- In₂BiSbTe₆ (Pm), biaxially strained by +3% in the (001) plane: r2SCAN+D3(BJ) atomic volume 33 Å³/atom
- Zn₃MgSe₃Te (Amm2): DFT-r2SCAN unit cell dimension a 4.137 Å, b lattice parameter 8.283 Å, cell parameter along the c axis 11.71 Å, calculated density 4.843 g/cm³, average nearest-neighbor distance 2.487 Å, mean nearest-neighbour (NN) distance of selenium for a coordination number of 4 2.507 Å
- Re₂TaTi (Pmmm): PBEsol+DMFT largest lasting magnetic moment of any d shell in the paramagnetic regime 0.000 Bohr magnetons, largest equal-time local magnetic moment of any d shell 1.585 Bohr magnetons, quasiparticle mass enhancement 1.034
- RuTi₂ (P3̄m1): DFT-r2SCAN density of states within about 0.2 eV of the Fermi energy 0.620 states/eV per atom, degree of spin polarisation around EF 6.79 %, maximum atom-resolved spin moment 1.277 Bohr magnetons
- ZnAuCsTe₂ (Cmme): DFT-PBEsol isotropic aggregate VS 0.875 km/s, ΘD (elastic) 91.37 K
- Bi₃PdZr₂ (P4̄m2): DFT-PBEsol calculated band gap 0.0 eV
- BiIrSr₂O₆ (P1̄): DFT-PBEsol (remark: not the ground state) calculated density 7.921 g/cm³, average nearest-neighbor distance 2.107 Å, unit cell dimension a 5.670 Å, b lattice parameter 5.779 Å, cell parameter along the c axis 5.887 Å, average Sr-site bond length (12 nearest neighbors) 2.944 Å
- Al₂GaP₃ (P3m1), at p = 2 GPa: DFT-r2SCAN atomic volume 20 Å³/atom
- MgCdSc8Zr2 (I4/mmm), -0.8% biaxial strain in the (110) plane: DFT-PBEsol atomic volume 22 Å³/atom
- Mo₂S₂SeTe (Cm), ε_biax = +2% in the (100) plane, all other strains zero: HSE06+D3(BJ) min. optical phonon freq. at Γ (imag. as negative) 110.9 cm⁻¹
- Eu4MgSe2Te3 (R3m): PBEsol+U magnetic moment 2.8 Bohr magnetons per atom
- Nb₄C₂SnS (P6̄m2): MS2 density of states within about 0.2 eV of the Fermi energy 0.437 states/eV per atom
- CuVTi₂ (P4₂/mmc): DFT-PBEsol density of states within about 0.2 eV of the Fermi energy 0.870 states/eV per atom, GH 79.11 GPa, E_Hill 202.5 GPa, elastic tensor component C11 280.9 GPa, elastic tensor component C12 80.94 GPa, elastic tensor component C13 88.66 GPa
- Ir₃Mn (Pm3̄m): DFT-PBEsol (remark: without LO-TO splitting) highest phonon wavenumber at q = 0 (without LO–TO splitting) 193 cm⁻¹
- BaSbBi (Cmmm), at p = 4.5 GPa: PBEsol+D3(BJ) calculated band gap 0.0 eV
- MoPt3 (I4/mmm): optB86b-vdW ΔHf -0.3 eV atom⁻¹